Calculated properties

| formula | symmetry | case | functional | remark | result |
|---|---|---|---|---|---|
| (101)-oriented α-cristobalite SiO2 with a single-silanol surface concentration of 4.9 × 10¹⁴ cm⁻² | - | C atom (in C12H14Y; bonded to H, 2 C and Y; one of 8 alike) of the adsorbed product of the step O-H* + Y(MeCp)3 → O-Y(MeCp)2* + MeCpH, θ = 0.61 nm⁻² | r2SCAN ΔSCF on r2SCAN+rVV10 geometries | not checked against measurements; the product may have lower forms | core-level C 1s binding-energy shift (relative to C bonded to H, 2 C and Y in gaseous Y(MeCp)3, C-C 1.41 Å, C-Y 2.72 Å) -0.16 eV; initial-state part of the C 1s shift (relative to C bonded to H, 2 C and Y in gaseous Y(MeCp)3, C-C 1.41 Å, C-Y 2.72 Å) 0.27 eV; final-state (screening) part of the C 1s shift (relative to C bonded to H, 2 C and Y in gaseous Y(MeCp)3, C-C 1.41 Å, C-Y 2.72 Å) -0.43 eV |
| bare monoclinic HfO2(-111) | - | C atom (bonded to 2 O and C, and to O of the surface) of intact adsorbed EtCOOH, coverage 0.76 per nm² | HSE06 ΔSCF on r2SCAN+rVV10 geometries | not checked against measurements; at best metastable, as a reacted form is lower; a bond of the surface opens | C 1s binding energy shift referenced to gas-phase C2H5COOH (C bonded to 2 O and C) -0.73 eV |
| bare monoclinic ZrO2(001) | - | C atom (in C2H5S; bonded to 3 H and C) of reacted EtSH (split into C2H5S (on Zr) and H (on O)), coverage 0.93 per nm² | PBEsol ΔSCF on r2SCAN+rVV10 geometries | not checked against measurements; the surface is metastable, as it has a lower form; other products may be lower | binding-energy shift of the C 1s photoelectron peak relative to C attached to 3 H and one C in gaseous ethanethiol -0.97 eV |
| beta-Ga2O3 (010) (clean surface) | - | C atom (bonded to 3 H and C) of intact adsorbed EtSH, θ = 0.73 nm⁻² | PBEsol ΔSCF on r2SCAN+rVV10 geometries | not checked against measurements; the surface is metastable, as it has a lower form; at best metastable, as a reacted form is lower | binding-energy shift of the C 1s photoelectron peak relative to C attached to 3 H and one C in gaseous ethanethiol -0.05 eV |
| alpha-Al2O3 | R-3c | C on O's site next to Mg on Al's site, charge +1, atom: C with 2 O at 1.55 to 1.59 Å, 2 Al at 2.02 to 2.06 Å and 1 Mg at 2.13 Å, part of the defect | HSE06 ΔSCF on r2SCAN geometries | such values missed their lab check | C 1s BE shift referenced to the carbon-on-aluminum defect with charge +1 -5.99 eV |
| SiO2 on 4H-SiC(0001) and (000-1) | - | C atom (bonded to 1 C at 1.69 Å and 3 Si at 1.91 to 1.96 Å; bonded to the added C; 6.4 Å into the 4H-SiC from the interface at the Si face (0001) of 4H-SiC) at C on Si's site (charge 0; 5.8 Å into the 4H-SiC from the interface at the Si face (0001) of 4H-SiC) in a stack | HSE06 ΔSCF | atoms' shifts narrowly missed their lab check; one small model of the interface | C 1s core-level shift relative to the same atom in the defect-free structure 0.65 eV |
| bare β-Si3N4(0001) | - | C atom (in C8H12Pt; bonded to 2 H and C, and to Si of the surface) of reacted Pt(MeCp)Me3 (split into C9H15Pt (on N and Si) and H (on N)), coverage 0.67 per nm² | PBEsol ΔSCF on r2SCAN+rVV10 geometries | not checked against measurements; the surface is metastable, as it has a lower form; other products may be lower | core-level C 1s binding-energy shift (relative to C bonded to 3 H and C in gaseous Pt(MeCp)Me3) -0.43 eV |
| Mo(110)-(2×1) with 0.5 ML of O in threefold hollow sites | - | C atom (bonded to H, C and N; one of 2 alike) of intact adsorbed imidazole, θ = 0.89 nm⁻² | RPBE ΔSCF on r2SCAN+rVV10 geometries | not checked against measurements; at best metastable, as a reacted form is lower | core-level C 1s binding-energy shift (relative to C bonded to H, C and N in gaseous imidazole, a mean over 2 such atoms, after adding the adsorbate-free surface's work function) -0.56 eV |